formula & system & functional & remark & Eckart tunneling factor at the highest transition state (100 °C) & Eckart tunneling factor at the highest transition state (200 °C) & Eckart tunneling factor at the highest transition state (300 °C) & Eckart tunneling factor at the highest transition state (400 °C) \\
\hline
gas-phase silylation reaction AlH(CH$_{3}$)$_{2}$ + Si$_{2}$H$_{6}$ → AlH(SiH$_{3}$)(CH$_{3}$) + SiH$_{3}$CH$_{3}$ & - & ωB97M-V//ωB97X-D3(BJ) & - & 1.1 & 1.1 & 1 & 1 \\
IrF$_{6}$ + CH$_{3}$OH → Ir(CH$_{3}$O)F$_{5}$ + HF (gas-phase protonolysis) & - & ωB97M-V//ωB97X-D3(BJ) & - & 1 & 1 & 1 & 1 \\
gas-phase reaction Ru(C2H5)Cp(CO)2 + Si(OH)4 → Ru(OSi(OH)3)(C2H5)(CO)2 + CpH & second reactant: a molecular model of a silanol, in a model with no Si-H; surface modeled: silica & ωB97M-V//ωB97X-D3(BJ) & another of the model's groups binds in the highest saddle, which may lie too low & 1 & 1 & 1 & 1 \\
homogeneous gas reaction in which NbCl$_{5}$ and Al(C$_{2}$H$_{5}$)$_{3}$ swap ligands to yield Nb(C$_{2}$H$_{5}$)Cl$_{4}$ and Al(C$_{2}$H$_{5}$)$_{2}$Cl & - & ωB97M-V//ωB97X-D3(BJ) & - & 1 & 1 & 1 & 1 \\
gas-phase abstraction WH2Cp2 + Cl → WHCp2 + HCl & - & ωB97M-V//ωB97X-D3(BJ) & - & 1 & 1 & 1 & 1 \\
the gas-phase oxidative addition Cu(hfac) + Si2H6 → Cu(SiH3)2(hfac) & hfac: hexafluoroacetylacetonate & ωB97M-V//ωB97X-D3(BJ) & - & 1 & 1 & 1 & 1 \\
gas-phase silylation reaction Al(CH$_{3}$)$_{3}$ + SiH$_{2}$Cl$_{2}$ → Al(SiHCl$_{2}$)(CH$_{3}$)$_{2}$ + CH$_{4}$ & - & ωB97M-V//ωB97X-D3(BJ) & - & 4.1 & 2.2 & 1.7 & 1.4 \\
formation of W(SiH$_{2}$ClO)Cl$_{5}$ from WOCl$_{4}$ and SiH$_{2}$Cl$_{2}$ via gas-phase addition & - & ωB97M-V//ωB97X-D3(BJ) & - & 1 & 1 & 1 & 1 \\
homogeneous gas reaction in which TiCl$_{4}$ and SiH$_{2}$I$_{2}$ swap ligands to yield TiCl$_{3}$I and SiH$_{2}$ClI & - & ωB97M-V//ωB97X-D3(BJ) & - & 1 & 1 & 1 & 1 \\
gas-phase reaction Si(CH3)3(NHSi(CH3)3) + Si(OH)(OSiH3)3 → Si(CH3)3(OSi(OSiH3)3) + Si(CH3)3(NH2) & second reactant: a molecular model of a lone silanol; surface modeled: silica & ωB97M-V//ωB97X-D3(BJ) & - & 1 & 1 & 1 & 1 \\
gas-phase reaction Si(CH3)2(N(CH3)2)2 + SiF(OH)(OSiH3)2 → Si(CH3)2(N(CH3)2)(OSiF(OSiH3)2) + HN(CH3)2 & second reactant: a molecular model of a silanol beside a fluoride; surface modeled: silica & ωB97M-V//ωB97X-D3(BJ) & - & 1 & 1 & 1 & 1 \\
the gas-phase ligand exchange Al(C2H5)3 + SiH2Cl2 → Al(C2H5)2Cl + SiH2ClCH2CH3 & - & ωB97M-V//ωB97X-D3(BJ) & - & 1 & 1 & 1 & 1 \\
NbCl$_{5}$ + HI → NbCl$_{4}$I + HCl (gas-phase protonolysis) & - & ωB97M-V//ωB97X-D3(BJ) & - & 1.3 & 1.2 & 1.1 & 1.1 \\
gas-phase reaction HfI4 + Si(NH2)4 → Hf(NHSi(NH2)3)I3 + HI & second reactant: a molecular model of an amino group; surface modeled: silicon nitride & ωB97M-V//ωB97X-D3(BJ) & another of the model's groups binds in the highest saddle, which may lie too low & 1 & 1 & 1 & 1 \\
the gas-phase reaction HfI4 + SiF(OSiH3)3 → HfFI3 + SiI(OSiH3)3 & second reactant: a molecular model of a fluoride; surface modeled: silica & ωB97M-V//ωB97X-D3(BJ) & another of the model's groups binds in the highest saddle, which may lie too low & 1 & 1 & 1 & 1 \\
gas-phase abstraction Ir(EtCp)(cod) + OH → Ir(cyclo[C(CHCH3)CHCHCHCH])(cod) + H2O & cod: 1,5-cyclooctadiene & ωB97M-V//ωB97X-D3(BJ) & - & 1 & 1 & 1 & 1 \\